DFT results

LDA gives Rb2Ag2HfSe4 [C222, orthorhombic] a theoretical band gap of 1.3 eV.
LAK predicts that MgTaCo4Ga2 [P4/mmm] has a net magnetic moment of 0.2 μB per atom.